Calculated properties

Task: estimate the BEEF-vdW result for Al3BN2Sb2 [Pm].
Answer: electronic DOS in a window of about ±0.2 eV centered on the Fermi energy 0.248 states/eV per atom